## Te5Se in C2, Bi substituting for Se, 1 in 6
r2SCAN meta-GGA results
calculated gap between the highest occupied and lowest unoccupied levels: 0.000 eV

## wurtzite InN, neutral indium vacancy, 36-atom supercell
r2SCAN+D3(BJ)-ATM results
calculated gap between the highest occupied and lowest unoccupied levels: 0.000 eV

## T2-MgAl₂C₂ in P3̄m1, substitutional copper on the magnesium site, 1/9 substitution
DFT-LDA results
calculated gap between the highest occupied and lowest unoccupied levels: 0.000 eV

## 1T-HfSe₂, substitutional bismuth on the selenium site, 1/18 substitution
r2SCAN+rVV10 results
calculated gap between the highest occupied and lowest unoccupied levels: 0.000 eV

## SnGe₄Si in P3m1, substitutional antimony on the silicon site, 1/4 substitution
DFT (PBE) results
calculated gap between the highest occupied and lowest unoccupied levels: 0.000 eV

## MoSeS in P3̄m1, substitutional arsenic on the sulfur site (site 1 of 2), 1/12 substitution
PBE+rVV10L results
calculated gap between the highest occupied and lowest unoccupied levels: 0.000 eV

## Hg₂ZnTeS₂ in Cm
DFT (PBE) results
calculated gap between the highest occupied and lowest unoccupied levels: 0.000 eV

## ZrSn₃Se₈ in P3̄m1
PBE+rVV10L results
calculated gap between the highest occupied and lowest unoccupied levels: 0.000 eV